DFT results

Formula, Case, Functional, Remark, Result
4H-SiC, "diffusion of the Bi_Si-Va_Si complex, path: the lowest for long-range travel within one plane, charge -2", HSE06, a rival form or path lies close; not checked against measurements, migration volume (positive if pressure raises the barrier) 7.5 Å³
amorphous oxide of In and Zn in the atomic ratio 2:1, "In atom (bonded to 6 O at 2.14 to 2.47 Å), defect-free, quenched sample 2", LAK on r²SCAN geometries, "such values missed their lab check, which had only other elements; a learned potential made the glass", quadrupole coupling C_Q of ¹¹⁵In 184 MHz
N on O's site in amorphous Ga-Zn oxide (Ga:Zn = 2:1), "at an O site originally bonded to Ga at 1.89 Å, Ga at 1.93 Å, Ga at 1.96 Å", DD-PBE0, "a learned potential made the glass; not checked against measurements, and a related check on crystals missed; a single hole may be bound too weakly; one site in one model; includes a lasting rearrangement of the glass", transition level below conduction band (+1/0) 1.91 eV; transition level below conduction band (0/-1) 2.23 eV; transition level above valence band (+1/0) 2.18 eV; transition level above valence band (0/-1) 1.85 eV
dissociation of gaseous Pd(OAc) into Pd and OAc, -, ωB97M-V//ωB97X-D3(BJ), not checked against measurements, bond dissociation energy at 0 K 2.80 eV
Si(111) covered by 1 ML H (one per top Si atom), "etch step (*Si)3SiBr + Br(g) → (*Si)2SiBr2 + *Si• (Br• breaking the Si-Si back bond), 1.15 nm² cell", HSE06-D3(BJ)//r²SCAN+rVV10, not checked against measurements; without the halogen atom's spin-orbit coupling, adsorption energy before reaction (negative if bound) -0.42 eV
reaction MoH2(EtCp)* → MoH(EtCp)* + H* on Mo(110), -, optB88-vdW//rev-vdW-DF2, this method puts whole depositions too far uphill, reaction energy (each species adsorbed separately) 0.04 eV
"interstitial O2 molecule in InGaZnO4 (amorphous, 3 K/ps cooling)", -, r²SCAN, "a learned potential made the glass; not checked against measurements, and a related check on crystals missed", standard deviation over sites beside voids of the transition level (0/-2) 0.16 eV; standard deviation over sites beside voids of the transition level (0/-1) 0.18 eV; standard deviation over sites beside voids of the transition level (-1/-2) 0.22 eV
the reaction Rh(C2H4)2(Cp)* → Rh(C2H4)(Cp)* + C2H4* on Rh(111) precovered with 10.2 O per nm², 1.57 nm² cell, r²SCAN+rVV10//rev-vdW-DF2, the same calculation in rev-vdW-DF2 missed its lab check on clean surfaces' barriers; any barrier to entering the layer is left out; the slab's lower magnetic state isn't used, energy of the transition state relative to the gas-phase reactant -0.94 eV
anatase cell of 8 TiO2 units in which erbium replaces 2 of the titanium atoms and 1 oxygen atom is missing, "lowest arrangement found, stress-free, space group P1, the ideal anatase cell's axes a ≤ b, single domain at 0 K and fixed strain", r²SCAN+rVV10 with PBEsol's Born charges and ε∞, this method missed its lab check; the anatase cell is probably only metastable; the anatase cell is partly reconstructed, lowest principal static permittivity 14.8; middle principal static permittivity 22.8; highest principal static permittivity 23.9
polar orthorhombic (Pca21) Hf0.5Zr0.5O2 with Ba on 3.12% of the cation sites and compensating vacancies on 1.56% of the O sites, "(111) film at +1% biaxial strain, one quasi-random Zr16Hf15BaO63 cell, single domain, axis 1 the long one and 3 along the polarization as counted from fluorite", PBEsol, not checked against measurements, piezoelectric constant e33 -1.34 C/m²; piezoelectric constant e31 -1.80 C/m²; piezoelectric constant e32 -1.72 C/m²; piezoelectric constant e15 -0.33 C/m²; piezoelectric constant e24 0.63 C/m²
a-Si3N4 with an areal density of 4.3 per nm² for NH2 and 4.3 per nm² for NH, "reaction [C4H10O3Si]H* + Hf(NMe2)4 → [C4H10O3Si]Hf(NMe2)3* + HNMe2 (Hf(NMe2)4 = tetrakis(dimethylamido)hafnium) at a full inhibitor layer of butyltrihydroxysilane (bound by Si(nBu)(OH)3 + NH2* → SiC4H11O3* + NH3; 3.4 per nm²), less one molecule per cell,, 1.16 nm² cell, gas at 10 Pa", transition-state theory on HSE06-D3(BJ)//r²SCAN+rVV10, not checked against measurements; an unconfirmed saddle; its edge-sharing tetrahedra may be unusually reactive; one patch of a glass that a learned potential made; the reference layer relaxed to a lower form; the slab has a lower form; with estimated vibrations, Arrhenius activation energy of the reaction from the adsorbed state (250 °C) 0.12 eV; log10 of the rate constant of the reaction from the adsorbed state in s⁻¹ (250 °C) 8.4; log10 of the reverse rate constant in s⁻¹ (250 °C) 8.1; log10 of the reaction probability per collision (250 °C) -0.1
the reaction BH2N(C(CH3)(NCH3))(CH3)* → BHN(C(CH3)(NCH3))(CH3)* + H* on Cu(111), -, harmonic transition-state theory on RPBE//rev-vdW-DF2, "the reactant is unbound in this method, so this means little", log10 of the forward rate constant in s⁻¹ (200 °C) 8.0; log10 of the forward rate constant in s⁻¹ (300 °C) 8.9; log10 of the forward rate constant in s⁻¹ (400 °C) 9.6